Calculated properties

oxygen solute at the Σ5 (310)[001] coincidence-site-lattice symmetric tilt boundary in bcc molybdenum, solute concentration at the boundary of 1 atom/0.78 nm²
functional: RPBE
remark: the same calculation in r2SCAN missed its lab check
E_seg,min (from a bulk Mo interstitial site, negative if bound): -1.96 eV